Relaxed structures from a DFT study of Sc on Nb's site at the 1/2⟨111⟩ edge dislocation in Nb (Im-3m)

They can include metastable forms and reference structures, such as a clean host or a free molecule. Learned potentials proposed many of the starting structures, and made any amorphous part.

The defect in the dipole's cell (Nb413Sc), relaxed in PBEsol with the first 234 atoms held:
414
Lattice="32.6508 0 0 0.5205 27.8185 -2.6723 0 0 8.0168" pbc="T T T"
Nb 3.41 17.716 -1.375
Nb 6.192 17.789 -1.361
Nb 11.879 22.409 -1.353
Nb 11.954 26.943 -1.353
Nb 9.033 27.004 -1.351
Nb 8.995 17.804 -1.336
Nb 11.789 17.762 -1.32
Nb 6.155 22.422 -1.344
Nb 9.017 22.437 -1.348
Nb 3.171 26.859 -1.346
Nb 6.121 26.969 -1.348
Nb 3.302 5.685 -0.053
Nb 6.39 5.885 -0.086
Nb 0.581 1.146 -0.026
Nb 15.481 1.141 0.003
Nb 3.584 1.307 -0.032
Nb 12.477 1.31 0.004
Nb 6.557 1.438 -0.029
Nb 9.505 1.443 -0.002
Nb 21.5 5.403 -0.008
Nb 27.224 5.407 -0.016
Nb 18.624 5.462 0.002
Nb 30.104 5.469 -0.021
Nb 0.351 5.561 -0.037
Nb 15.724 5.557 0.021
Nb 12.765 5.692 0.037
Nb 21.573 10.046 -0.038
Nb 24.371 10.016 -0.019
Nb 27.172 10.042 0.006
Nb 18.805 10.137 -0.041
Nb 29.946 10.129 0.016
Nb 16.091 10.279 -0.03
Nb 32.67 10.267 0.012
Nb 2.693 10.448 0
Nb 13.425 10.468 -0.014
Nb 5.356 10.669 -0.003
Nb 10.761 10.688 -0.009
Nb 8.059 10.792 -0.005
Nb 2.559 15.285 -0.034
Nb 13.566 15.306 0.016
Nb 5.293 15.411 -0.029
Nb 10.831 15.423 0.014
Nb 8.061 15.461 -0.008
Nb 5.227 20.105 -0.019
Nb 8.063 20.132 -0.009
Nb 10.899 20.116 -0.001
Nb 13.863 24.626 -0.031
Nb 5.172 24.683 -0.001
Nb 8.065 24.728 -0.011
Nb 10.952 24.707 -0.021
Nb 9.659 5.895 0.06
Nb 4.67 8.166 1.25
Nb 7.227 8.385 1.241
Nb 17.57 3.249 1.349
Nb 32.135 3.3 1.299
Nb 2.482 3.455 1.286
Nb 5.515 3.633 1.29
Nb 8.533 3.694 1.328
Nb 20.587 7.726 1.312
Nb 23.418 7.691 1.316
Nb 26.255 7.699 1.328
Nb 29.085 7.746 1.334
Nb 17.778 7.8 1.318
Nb 31.895 7.833 1.331
Nb 15.009 7.916 1.344
Nb 2.006 7.959 1.305
Nb 17.977 12.588 1.302
Nb 31.684 12.628 1.341
Nb 1.711 12.812 1.332
Nb 15.299 12.77 1.318
Nb 4.395 12.996 1.317
Nb 12.624 12.958 1.338
Nb 7.131 13.103 1.322
Nb 9.905 13.091 1.343
Nb 4.333 17.747 1.3
Nb 7.125 17.8 1.319
Nb 9.928 17.796 1.343
Nb 4.239 22.39 1.33
Nb 7.11 22.431 1.327
Nb 9.97 22.432 1.323
Nb 12.837 22.391 1.317
Nb 4.16 26.903 1.324
Nb 12.938 26.906 1.319
Nb 7.095 26.991 1.324
Nb 10.002 26.994 1.32
Nb 14.587 3.4 1.363
Nb 11.556 3.588 1.361
Nb 12.324 8.103 1.392
Nb 9.76 8.363 1.449
Nb 12.713 17.734 1.354
Nb 1.583 1.199 2.643
Nb 4.579 1.356 2.639
Nb 7.54 1.46 2.65
Nb 31.067 5.497 2.647
Nb 1.327 5.598 2.631
Nb 4.307 5.744 2.611
Nb 7.445 5.911 2.619
Nb 22.504 10.029 2.639
Nb 19.723 10.1 2.63
Nb 16.988 10.227 2.637
Nb 3.465 15.334 2.638
Nb 6.213 15.436 2.649
Nb 11.918 24.685 2.648
Nb 13.477 1.254 2.675
Nb 10.491 1.409 2.674
Nb 19.585 5.438 2.669
Nb 22.454 5.392 2.662
Nb 25.314 5.388 2.658
Nb 28.182 5.424 2.655
Nb 16.697 5.521 2.687
Nb 13.761 5.641 2.702
Nb 10.708 5.841 2.738
Nb 25.306 10.019 2.662
Nb 28.101 10.064 2.683
Nb 30.86 10.171 2.688
Nb 0.913 10.322 2.68
Nb 14.311 10.4 2.653
Nb 3.578 10.52 2.668
Nb 11.655 10.622 2.663
Nb 6.257 10.727 2.669
Nb 8.96 10.781 2.669
Nb 14.467 15.253 2.684
Nb 11.748 15.392 2.689
Nb 8.987 15.458 2.673
Nb 6.172 20.118 2.656
Nb 9.008 20.131 2.667
Nb 11.842 20.102 2.672
Nb 3.228 24.626 2.676
Nb 6.139 24.705 2.668
Nb 9.026 24.729 2.659
Nb 5.519 8.267 3.889
Nb 0.478 3.348 3.967
Nb 15.587 3.345 4.031
Nb 3.492 3.516 3.958
Nb 12.568 3.525 4.036
Nb 6.523 3.672 3.973
Nb 9.539 3.677 4.014
Nb 21.529 7.71 3.985
Nb 24.364 7.689 3.992
Nb 27.2 7.711 4.003
Nb 18.711 7.77 3.987
Nb 30.025 7.771 4.008
Nb 0.172 7.871 3.996
Nb 15.926 7.873 4.006
Nb 2.905 8.016 3.965
Nb 13.208 8.029 4.043
Nb 8.07 8.384 3.988
Nb 16.19 12.708 3.986
Nb 32.579 12.689 4.011
Nb 2.602 12.876 4
Nb 13.518 12.897 4.004
Nb 5.299 13.046 3.986
Nb 8.057 13.111 4.001
Nb 10.819 13.059 4.019
Nb 13.632 17.699 4.026
Nb 5.261 17.772 3.977
Nb 8.06 17.805 4
Nb 10.86 17.782 4.021
Nb 5.198 22.408 4.001
Nb 8.063 22.436 3.999
Nb 10.923 22.423 3.994
Nb 5.144 26.94 3.997
Nb 13.928 26.86 3.991
Nb 8.065 27.003 3.995
Nb 10.976 26.972 3.992
Nb 10.613 8.295 4.126
Nb 14.479 1.197 5.348
Nb 2.585 1.254 5.315
Nb 5.571 1.402 5.312
Nb 11.483 1.362 5.349
Nb 8.523 1.462 5.334
Nb 20.543 5.418 5.339
Nb 23.407 5.386 5.333
Nb 26.268 5.395 5.329
Nb 29.142 5.445 5.326
Nb 32.032 5.528 5.313
Nb 2.31 5.639 5.299
Nb 5.342 5.82 5.266
Nb 23.437 10.02 5.318
Nb 26.24 10.027 5.343
Nb 20.645 10.069 5.304
Nb 17.893 10.18 5.306
Nb 15.199 10.337 5.321
Nb 1.804 10.383 5.349
Nb 12.541 10.544 5.335
Nb 4.464 10.599 5.34
Nb 9.86 10.743 5.339
Nb 7.158 10.771 5.339
Nb 1.658 15.23 5.313
Nb 4.376 15.377 5.312
Nb 7.136 15.454 5.328
Nb 4.285 20.088 5.324
Nb 7.117 20.128 5.332
Nb 9.954 20.126 5.343
Nb 12.782 20.083 5.344
Nb 4.203 24.656 5.346
Nb 7.102 24.72 5.337
Nb 9.988 24.722 5.328
Nb 12.888 24.658 5.317
Nb 17.661 5.49 5.352
Nb 14.746 5.596 5.37
Nb 11.752 5.76 5.393
Nb 8.58 5.912 5.356
Nb 29.026 10.093 5.359
Nb 31.768 10.217 5.36
Nb 15.363 15.196 5.351
Nb 9.91 15.445 5.353
Nb 12.66 15.353 5.362
Nb 31.147 3.257 6.648
Nb 1.477 3.4 6.634
Nb 4.504 3.579 6.631
Nb 3.794 8.084 6.621
Nb 6.368 8.347 6.551
Nb 16.581 3.294 6.699
Nb 13.58 3.459 6.709
Nb 10.547 3.64 6.699
Nb 7.53 3.692 6.659
Nb 19.647 7.746 6.658
Nb 22.473 7.699 6.658
Nb 25.31 7.691 6.669
Nb 28.143 7.726 6.677
Nb 16.848 7.834 6.669
Nb 30.961 7.8 6.679
Nb 1.093 7.912 6.66
Nb 14.101 7.968 6.701
Nb 8.903 8.386 6.742
Nb 17.082 12.647 6.652
Nb 0.82 12.751 6.68
Nb 14.409 12.833 6.669
Nb 3.497 12.938 6.667
Nb 11.725 13.014 6.689
Nb 6.211 13.083 6.66
Nb 8.982 13.107 6.681
Nb 11.458 8.194 6.768
Nb 23.697 21.876 -1.495
Nb 25.292 17.009 -1.353
Nb 27.994 17.181 -1.357
Nb 30.647 17.414 -1.366
Nb 0.676 17.587 -1.376
Nb 20.609 22.099 -1.393
Nb 17.655 22.237 -1.377
Nb 14.756 22.339 -1.361
Nb 20.913 26.485 -1.359
Nb 17.919 26.648 -1.361
Nb 14.92 26.811 -1.356
Nb 22.583 17.093 -1.349
Nb 19.913 17.312 -1.346
Nb 17.254 17.508 -1.331
Nb 14.548 17.657 -1.32
Nb 27.071 21.976 -1.283
Nb 30.112 22.169 -1.32
Nb 33.043 22.283 -1.33
Nb 3.28 22.368 -1.341
Nb 23.887 26.363 -1.349
Nb 26.851 26.419 -1.342
Nb 29.829 26.55 -1.333
Nb 32.829 26.711 -1.338
Nb 24.402 19.389 -0.06
Nb 21.874 19.583 -0.116
Nb 24.356 0.822 -0.012
Nb 21.441 0.858 -0.011
Nb 27.271 0.865 -0.011
Nb 18.48 0.984 -0.005
Nb 30.233 0.992 -0.017
Nb 24.36 5.385 -0.013
Nb 24.374 14.696 -0.02
Nb 27.145 14.747 0.002
Nb 21.618 14.775 -0.034
Nb 29.848 14.919 -0.013
Nb 18.928 14.951 -0.014
Nb 16.257 15.136 0.001
Nb 32.52 15.109 -0.025
Nb 19.247 19.818 -0.039
Nb 29.544 19.778 0.015
Nb 32.266 19.936 -0.013
Nb 2.407 20.04 -0.025
Nb 16.51 19.959 -0.011
Nb 13.719 20.059 -0.001
Nb 22.859 24.157 -0.038
Nb 25.9 24.221 -0.025
Nb 19.818 24.329 -0.046
Nb 28.916 24.292 0.019
Nb 16.811 24.497 -0.04
Nb 31.933 24.459 0.016
Nb 2.25 24.591 0.006
Nb 26.95 19.495 0.1
Nb 20.499 3.149 1.338
Nb 23.394 3.096 1.326
Nb 26.283 3.112 1.317
Nb 29.188 3.184 1.309
Nb 20.687 12.442 1.294
Nb 23.445 12.362 1.307
Nb 26.224 12.372 1.335
Nb 28.978 12.467 1.348
Nb 23.483 17.04 1.317
Nb 26.192 17.053 1.317
Nb 20.793 17.234 1.321
Nb 28.881 17.262 1.317
Nb 18.141 17.447 1.337
Nb 31.537 17.476 1.303
Nb 1.581 17.634 1.296
Nb 15.456 17.611 1.35
Sc 24.871 21.897 1.328
Nb 21.601 22.032 1.277
Nb 18.631 22.197 1.294
Nb 31.093 22.208 1.347
Nb 1.355 22.313 1.336
Nb 15.718 22.309 1.306
Nb 21.909 26.444 1.307
Nb 24.873 26.369 1.326
Nb 27.835 26.454 1.343
Nb 18.917 26.596 1.309
Nb 30.828 26.605 1.341
Nb 1.179 26.763 1.332
Nb 15.917 26.759 1.314
Nb 28.128 22.054 1.358
Nb 22.722 19.474 2.533
Nb 22.525 14.732 2.637
Nb 0.763 15.171 2.644
Nb 20.139 19.755 2.619
Nb 3.345 20.067 2.649
Nb 20.823 24.278 2.626
Nb 17.805 24.45 2.628
Nb 14.838 24.588 2.639
Nb 22.411 0.843 2.661
Nb 25.324 0.833 2.662
Nb 19.471 0.935 2.663
Nb 28.258 0.909 2.661
Nb 31.232 1.043 2.653
Nb 16.481 1.087 2.672
Nb 25.3 14.698 2.661
Nb 28.051 14.797 2.672
Nb 19.819 14.888 2.651
Nb 30.739 14.984 2.654
Nb 17.148 15.075 2.668
Nb 25.268 19.39 2.716
Nb 27.798 19.611 2.744
Nb 30.44 19.84 2.675
Nb 17.431 19.919 2.652
Nb 0.54 19.975 2.652
Nb 14.653 20.03 2.67
Nb 23.835 24.217 2.676
Nb 26.876 24.168 2.688
Nb 29.919 24.342 2.691
Nb 32.927 24.504 2.683
Nb 22.665 21.959 3.926
Nb 21.468 3.126 4.007
Nb 24.357 3.096 3.996
Nb 27.249 3.133 3.986
Nb 18.552 3.211 4.016
Nb 30.166 3.218 3.98
Nb 21.601 12.406 3.968
Nb 24.371 12.355 3.99
Nb 27.146 12.396 4.014
Nb 18.874 12.534 3.97
Nb 29.886 12.516 4.02
Nb 24.382 17.003 3.987
Nb 27.093 17.112 3.983
Nb 21.681 17.158 3.994
Nb 29.762 17.342 3.983
Nb 19.029 17.384 4.005
Nb 32.427 17.536 3.971
Nb 16.357 17.562 4.018
Nb 2.493 17.678 3.968
Nb 29.117 22.114 4.034
Nb 19.614 22.158 3.961
Nb 32.069 22.247 4.018
Nb 2.317 22.343 4.005
Nb 16.68 22.276 3.971
Nb 13.795 22.366 3.986
Nb 22.894 26.413 3.991
Nb 25.857 26.369 3.999
Nb 19.916 26.541 3.983
Nb 28.832 26.495 4.009
Nb 16.918 26.704 3.985
Nb 31.828 26.655 4.01
Nb 2.176 26.813 4.001
Nb 26.036 21.885 4.147
Nb 23.57 19.409 5.213
Nb 23.388 0.83 5.331
Nb 26.301 0.849 5.333
Nb 20.453 0.901 5.332
Nb 29.241 0.945 5.332
Nb 17.479 1.036 5.341
Nb 32.231 1.093 5.322
Nb 23.444 14.708 5.316
Nb 26.227 14.717 5.341
Nb 20.715 14.83 5.316
Nb 28.953 14.856 5.338
Nb 18.037 15.014 5.336
Nb 31.63 15.048 5.322
Nb 21.016 19.682 5.264
Nb 18.343 19.873 5.314
Nb 31.35 19.893 5.34
Nb 1.472 20.011 5.321
Nb 15.583 19.998 5.339
Nb 24.867 24.123 5.334
Nb 21.835 24.212 5.306
Nb 18.802 24.394 5.299
Nb 15.82 24.545 5.309
Nb 26.106 19.421 5.448
Nb 28.664 19.708 5.383
Nb 27.902 24.223 5.358
Nb 30.936 24.404 5.361
Nb 1.269 24.55 5.352
Nb 22.521 12.38 6.644
Nb 19.777 12.485 6.639
Nb 22.433 3.106 6.676
Nb 25.321 3.099 6.666
Nb 19.529 3.176 6.686
Nb 28.217 3.156 6.656
Nb 25.298 12.357 6.67
Nb 28.065 12.427 6.69
Nb 30.789 12.569 6.69

The defect in the dipole's cell (Nb413Sc), relaxed in PBEsol with the first 232 atoms held:
414
Lattice="32.6508 0 0 0.5205 27.8185 -2.6723 0 0 8.0168" pbc="T T T"
Nb 3.41 17.716 -1.375
Nb 6.192 17.789 -1.361
Nb 11.879 22.409 -1.353
Nb 11.954 26.943 -1.353
Nb 9.033 27.004 -1.351
Nb 8.995 17.804 -1.336
Nb 11.789 17.762 -1.32
Nb 3.279 22.367 -1.34
Nb 6.155 22.422 -1.344
Nb 9.017 22.437 -1.348
Nb 3.171 26.859 -1.346
Nb 6.121 26.969 -1.348
Nb 3.302 5.685 -0.053
Nb 6.39 5.885 -0.086
Nb 0.581 1.146 -0.026
Nb 3.584 1.307 -0.032
Nb 12.477 1.31 0.004
Nb 6.557 1.438 -0.029
Nb 9.505 1.443 -0.002
Nb 21.5 5.403 -0.008
Nb 24.36 5.384 -0.013
Nb 27.224 5.407 -0.016
Nb 18.624 5.462 0.002
Nb 30.104 5.469 -0.021
Nb 0.351 5.561 -0.037
Nb 15.724 5.557 0.021
Nb 12.765 5.692 0.037
Nb 21.573 10.046 -0.038
Nb 24.371 10.016 -0.019
Nb 27.172 10.042 0.006
Nb 18.805 10.137 -0.041
Nb 29.946 10.129 0.016
Nb 16.091 10.279 -0.03
Nb 32.67 10.267 0.012
Nb 2.693 10.448 0
Nb 13.425 10.468 -0.014
Nb 5.356 10.669 -0.003
Nb 10.761 10.688 -0.009
Nb 8.059 10.792 -0.005
Nb 2.559 15.285 -0.034
Nb 13.566 15.306 0.016
Nb 5.293 15.411 -0.029
Nb 10.831 15.423 0.014
Nb 8.061 15.461 -0.008
Nb 5.227 20.105 -0.019
Nb 8.063 20.132 -0.009
Nb 10.899 20.116 -0.001
Nb 2.25 24.59 0.007
Nb 5.172 24.683 -0.001
Nb 8.065 24.728 -0.011
Nb 10.952 24.707 -0.021
Nb 9.659 5.895 0.06
Nb 4.67 8.166 1.25
Nb 7.227 8.385 1.241
Nb 32.135 3.3 1.299
Nb 2.482 3.455 1.286
Nb 5.515 3.633 1.29
Nb 8.533 3.694 1.328
Nb 20.587 7.726 1.312
Nb 23.418 7.691 1.316
Nb 26.255 7.699 1.328
Nb 29.085 7.746 1.334
Nb 17.778 7.8 1.318
Nb 31.895 7.833 1.331
Nb 15.009 7.916 1.344
Nb 2.006 7.959 1.305
Nb 31.684 12.628 1.341
Nb 1.711 12.812 1.332
Nb 15.299 12.77 1.318
Nb 4.395 12.996 1.317
Nb 12.624 12.958 1.338
Nb 7.131 13.103 1.322
Nb 9.905 13.091 1.343
Nb 4.333 17.747 1.3
Nb 7.125 17.8 1.319
Nb 9.928 17.796 1.343
Nb 4.239 22.39 1.33
Nb 7.11 22.431 1.327
Nb 9.97 22.432 1.323
Nb 4.16 26.903 1.324
Nb 12.938 26.906 1.319
Nb 7.095 26.991 1.324
Nb 10.002 26.994 1.32
Nb 14.587 3.4 1.363
Nb 11.556 3.588 1.361
Nb 12.324 8.103 1.392
Nb 9.76 8.363 1.449
Nb 12.713 17.734 1.354
Nb 1.583 1.199 2.643
Nb 4.579 1.356 2.639
Nb 7.54 1.46 2.65
Nb 31.067 5.497 2.647
Nb 1.327 5.598 2.631
Nb 4.307 5.744 2.611
Nb 7.445 5.911 2.619
Nb 22.504 10.029 2.639
Nb 19.723 10.1 2.63
Nb 16.988 10.227 2.637
Nb 0.761 15.171 2.644
Nb 3.465 15.334 2.638
Nb 6.213 15.436 2.649
Nb 3.344 20.066 2.65
Nb 11.918 24.685 2.648
Nb 13.477 1.254 2.675
Nb 10.491 1.409 2.674
Nb 19.585 5.438 2.669
Nb 22.454 5.392 2.662
Nb 25.314 5.388 2.658
Nb 28.182 5.424 2.655
Nb 16.697 5.521 2.687
Nb 13.761 5.641 2.702
Nb 10.708 5.841 2.738
Nb 25.306 10.019 2.662
Nb 28.101 10.064 2.683
Nb 30.86 10.171 2.688
Nb 0.913 10.322 2.68
Nb 14.311 10.4 2.653
Nb 3.578 10.52 2.668
Nb 11.655 10.622 2.663
Nb 6.257 10.727 2.669
Nb 8.96 10.781 2.669
Nb 14.467 15.253 2.684
Nb 11.748 15.392 2.689
Nb 8.987 15.458 2.673
Nb 6.172 20.118 2.656
Nb 9.008 20.131 2.667
Nb 11.842 20.102 2.672
Nb 3.228 24.626 2.676
Nb 6.139 24.705 2.668
Nb 9.026 24.729 2.659
Nb 5.519 8.267 3.889
Nb 30.165 3.218 3.98
Nb 0.478 3.348 3.967
Nb 15.587 3.345 4.031
Nb 3.492 3.516 3.958
Nb 12.568 3.525 4.036
Nb 6.523 3.672 3.973
Nb 9.539 3.677 4.014
Nb 21.529 7.71 3.985
Nb 24.364 7.689 3.992
Nb 27.2 7.711 4.003
Nb 18.711 7.77 3.987
Nb 30.025 7.771 4.008
Nb 0.172 7.871 3.996
Nb 15.926 7.873 4.006
Nb 2.905 8.016 3.965
Nb 13.208 8.029 4.043
Nb 8.07 8.384 3.988
Nb 16.19 12.708 3.986
Nb 32.579 12.689 4.011
Nb 2.602 12.876 4
Nb 13.518 12.897 4.004
Nb 5.299 13.046 3.986
Nb 8.057 13.111 4.001
Nb 10.819 13.059 4.019
Nb 2.492 17.678 3.969
Nb 5.261 17.772 3.977
Nb 8.06 17.805 4
Nb 10.86 17.782 4.021
Nb 5.198 22.408 4.001
Nb 8.063 22.436 3.999
Nb 10.923 22.423 3.994
Nb 2.176 26.812 4.002
Nb 5.144 26.94 3.997
Nb 8.065 27.003 3.995
Nb 10.976 26.972 3.992
Nb 10.613 8.295 4.126
Nb 14.479 1.197 5.348
Nb 2.585 1.254 5.315
Nb 5.571 1.402 5.312
Nb 11.483 1.362 5.349
Nb 8.523 1.462 5.334
Nb 20.543 5.418 5.339
Nb 26.268 5.395 5.329
Nb 29.142 5.445 5.326
Nb 32.032 5.528 5.313
Nb 2.31 5.639 5.299
Nb 5.342 5.82 5.266
Nb 23.437 10.02 5.318
Nb 26.24 10.027 5.343
Nb 20.645 10.069 5.304
Nb 17.893 10.18 5.306
Nb 15.199 10.337 5.321
Nb 1.804 10.383 5.349
Nb 12.541 10.544 5.335
Nb 4.464 10.599 5.34
Nb 9.86 10.743 5.339
Nb 7.158 10.771 5.339
Nb 1.658 15.23 5.313
Nb 4.376 15.377 5.312
Nb 7.136 15.454 5.328
Nb 4.285 20.088 5.324
Nb 7.117 20.128 5.332
Nb 9.954 20.126 5.343
Nb 4.203 24.656 5.346
Nb 7.102 24.72 5.337
Nb 9.988 24.722 5.328
Nb 17.661 5.49 5.352
Nb 14.746 5.596 5.37
Nb 11.752 5.76 5.393
Nb 8.58 5.912 5.356
Nb 29.026 10.093 5.359
Nb 31.768 10.217 5.36
Nb 9.91 15.445 5.353
Nb 12.66 15.353 5.362
Nb 31.147 3.257 6.648
Nb 1.477 3.4 6.634
Nb 4.504 3.579 6.631
Nb 3.794 8.084 6.621
Nb 6.368 8.347 6.551
Nb 16.581 3.294 6.699
Nb 13.58 3.459 6.709
Nb 10.547 3.64 6.699
Nb 7.53 3.692 6.659
Nb 19.647 7.746 6.658
Nb 22.473 7.699 6.658
Nb 25.31 7.691 6.669
Nb 28.143 7.726 6.677
Nb 16.848 7.834 6.669
Nb 30.961 7.8 6.679
Nb 1.093 7.912 6.66
Nb 14.101 7.968 6.701
Nb 8.903 8.386 6.742
Nb 17.082 12.647 6.652
Nb 30.786 12.571 6.689
Nb 0.82 12.751 6.68
Nb 14.409 12.833 6.669
Nb 3.497 12.938 6.667
Nb 11.725 13.014 6.689
Nb 6.211 13.083 6.66
Nb 8.982 13.107 6.681
Nb 11.458 8.194 6.768
Nb 25.28 17.031 -1.354
Nb 22.573 17.067 -1.353
Nb 27.976 17.212 -1.356
Nb 30.632 17.421 -1.367
Nb 0.668 17.586 -1.376
Sc 23.879 21.9 -1.356
Nb 20.626 22.082 -1.382
Nb 17.667 22.239 -1.374
Nb 14.758 22.344 -1.362
Nb 20.925 26.478 -1.358
Nb 17.925 26.643 -1.359
Nb 14.924 26.809 -1.355
Nb 19.891 17.286 -1.349
Nb 17.238 17.502 -1.332
Nb 14.543 17.658 -1.32
Nb 27.151 22.007 -1.302
Nb 30.127 22.167 -1.321
Nb 33.044 22.277 -1.332
Nb 23.894 26.373 -1.342
Nb 26.853 26.426 -1.323
Nb 29.838 26.562 -1.326
Nb 32.835 26.714 -1.335
Nb 21.825 19.518 -0.132
Nb 24.351 0.827 -0.002
Nb 21.434 0.862 -0.004
Nb 27.277 0.881 -0.004
Nb 18.482 0.975 -0.002
Nb 30.239 1 -0.013
Nb 15.482 1.139 0.003
Nb 24.383 14.695 -0.017
Nb 21.616 14.76 -0.038
Nb 27.144 14.762 -0.002
Nb 18.919 14.939 -0.019
Nb 29.84 14.929 -0.017
Nb 16.251 15.133 0
Nb 32.514 15.112 -0.026
Nb 24.374 19.385 0.013
Nb 19.229 19.808 -0.044
Nb 29.525 19.79 0.009
Nb 32.26 19.931 -0.016
Nb 2.405 20.037 -0.024
Nb 16.504 19.964 -0.014
Nb 13.717 20.062 0
Nb 25.897 24.143 0.015
Nb 22.857 24.233 0.002
Nb 19.838 24.323 -0.041
Nb 28.935 24.299 0.024
Nb 16.823 24.497 -0.038
Nb 31.944 24.46 0.017
Nb 13.863 24.627 -0.03
Nb 26.901 19.558 0.085
Nb 20.498 3.146 1.341
Nb 23.393 3.098 1.33
Nb 26.281 3.116 1.32
Nb 17.569 3.248 1.35
Nb 29.188 3.187 1.312
Nb 20.688 12.437 1.293
Nb 23.451 12.36 1.308
Nb 26.229 12.376 1.334
Nb 28.979 12.472 1.346
Nb 17.973 12.585 1.3
Nb 23.471 17.015 1.316
Nb 26.182 17.078 1.312
Nb 20.775 17.203 1.323
Nb 28.859 17.288 1.313
Nb 18.127 17.439 1.336
Nb 31.521 17.482 1.302
Nb 1.576 17.634 1.296
Nb 15.449 17.613 1.35
Nb 21.68 21.998 1.258
Nb 18.646 22.199 1.294
Nb 1.356 22.309 1.336
Nb 15.719 22.315 1.304
Nb 12.836 22.393 1.318
Nb 21.913 26.438 1.326
Nb 24.879 26.359 1.332
Nb 27.846 26.461 1.342
Nb 18.926 26.585 1.317
Nb 30.835 26.61 1.342
Nb 1.183 26.765 1.332
Nb 15.924 26.755 1.317
Nb 28.148 22.073 1.368
Nb 31.105 22.207 1.351
Nb 25.056 21.866 1.465
Nb 22.668 19.439 2.53
Nb 22.53 14.725 2.638
Nb 19.812 14.876 2.645
Nb 20.109 19.737 2.605
Nb 17.42 19.921 2.649
Nb 20.853 24.25 2.637
Nb 17.818 24.44 2.633
Nb 14.841 24.588 2.641
Nb 22.413 0.841 2.667
Nb 25.325 0.834 2.669
Nb 19.469 0.934 2.667
Nb 28.255 0.91 2.666
Nb 31.234 1.045 2.655
Nb 16.482 1.085 2.674
Nb 25.313 14.703 2.663
Nb 28.049 14.813 2.666
Nb 30.732 14.991 2.651
Nb 17.141 15.071 2.667
Nb 27.757 19.655 2.723
Nb 30.427 19.845 2.673
Nb 0.537 19.971 2.652
Nb 14.65 20.036 2.671
Nb 23.891 24.127 2.661
Nb 26.92 24.192 2.689
Nb 29.952 24.36 2.695
Nb 32.938 24.508 2.685
Nb 25.204 19.397 2.761
Nb 22.718 21.903 3.842
Nb 21.466 3.121 4.01
Nb 24.356 3.094 3.999
Nb 27.247 3.134 3.989
Nb 18.552 3.207 4.019
Nb 21.605 12.403 3.967
Nb 24.378 12.355 3.989
Nb 27.15 12.398 4.012
Nb 18.872 12.53 3.967
Nb 29.886 12.52 4.018
Nb 24.381 17.001 3.992
Nb 21.674 17.131 3.998
Nb 27.086 17.139 3.987
Nb 19.011 17.367 4.002
Nb 29.743 17.36 3.981
Nb 32.418 17.536 3.97
Nb 16.348 17.562 4.018
Nb 13.63 17.7 4.026
Nb 19.642 22.143 3.958
Nb 29.144 22.129 4.03
Nb 32.081 22.244 4.019
Nb 2.319 22.339 4.006
Nb 16.692 22.278 3.973
Nb 13.796 22.371 3.988
Nb 22.908 26.381 4.001
Nb 25.871 26.401 4.009
Nb 19.926 26.525 3.992
Nb 28.842 26.511 4.017
Nb 16.926 26.697 3.987
Nb 31.835 26.664 4.012
Nb 13.928 26.86 3.991
Nb 26.085 21.943 4.063
Nb 20.978 19.641 5.244
Nb 23.382 0.825 5.341
Nb 26.292 0.844 5.34
Nb 20.46 0.884 5.34
Nb 17.485 1.029 5.346
Nb 29.243 0.953 5.334
Nb 32.234 1.096 5.322
Nb 23.406 5.386 5.333
Nb 23.457 14.702 5.318
Nb 26.234 14.723 5.343
Nb 20.712 14.813 5.31
Nb 28.946 14.869 5.332
Nb 18.03 15.006 5.333
Nb 31.623 15.052 5.321
Nb 23.507 19.398 5.256
Nb 18.332 19.869 5.313
Nb 31.339 19.891 5.337
Nb 1.469 20.004 5.321
Nb 15.581 20.002 5.339
Nb 12.78 20.085 5.345
Nb 21.881 24.188 5.306
Nb 24.921 24.212 5.317
Nb 18.834 24.376 5.303
Nb 15.83 24.543 5.31
Nb 12.887 24.659 5.318
Nb 15.359 15.195 5.35
Nb 26.052 19.458 5.448
Nb 28.633 19.726 5.369
Nb 27.932 24.251 5.368
Nb 30.95 24.414 5.366
Nb 1.271 24.55 5.354
Nb 22.526 12.376 6.645
Nb 19.778 12.48 6.637
Nb 22.428 3.104 6.677
Nb 25.317 3.101 6.667
Nb 19.526 3.175 6.688
Nb 28.214 3.158 6.658
Nb 25.304 12.36 6.671
Nb 28.067 12.431 6.688
